tetragonal Ca5Cu2Sn (space group No. 140) by r2SCAN meta-GGA → average interband ε₂ between 800 and 2500 nm 31
tetragonal GaHfRhSc (space group No. 99) by r2SCAN meta-GGA → average interband ε₂ between 800 and 2500 nm 30
monoclinic CSbTi4 (space group No. 15) by r2SCAN meta-GGA → average interband ε₂ between 800 and 2500 nm 35
rhombohedral Co5Fe3 (space group No. 166) by r2SCAN meta-GGA → average interband ε₂ between 800 and 2500 nm 15
orthorhombic CuNNb3 (space group No. 63) by r2SCAN meta-GGA → average interband ε₂ between 800 and 2500 nm 41
Er5Si3C (space group P63/mcm) by r2SCAN meta-GGA → average interband ε₂ between 800 and 2500 nm 22
orthorhombic Ir2Sc7Se2 (space group No. 44) by r2SCAN meta-GGA → average interband ε₂ between 800 and 2500 nm 32
tetragonal HfRu5Si2Zr2 (space group No. 127) by r2SCAN meta-GGA → average interband ε₂ between 800 and 2500 nm 18